DFT results

We ran GGA-PBEsol on S replacing O in delafossite YCuO2 (No. 166) (site fraction 1/26) and found that its calculated largest gap near EF is 2.506 eV and its calculated occupied-unoccupied gap is 2.506 eV. Experiment gives undoped YCuO2 (phase not stated) an optical gap of 3.5 eV.
We ran GGA-PBEsol on a neutral As vacancy defect (site 4 of 4) in ordered In0.875Ga0.125As (No. 35) (simulation box of 32 atoms) (remark: doubtful: it relaxed to a cell whose proportions differ from the given one's by over 8%) and found that its calculated largest gap near EF is 0.429 eV and its calculated occupied-unoccupied gap is 0.000 eV.
We ran HSE on S substituting for O (site 7 of 9) in La4LuScO9 (Cm) (1 in 18) and found that its calculated largest gap near EF is 4.618 eV and its calculated occupied-unoccupied gap is 4.618 eV.
We ran DD-RSH-CAM on As replacing P (site 2 of 2) in ordered Ga0.6Al0.4P0.6Sb0.4 (No. 8) (site fraction 1/9) and found that its calculated largest gap near EF is 0.999 eV and its calculated occupied-unoccupied gap is 0.999 eV.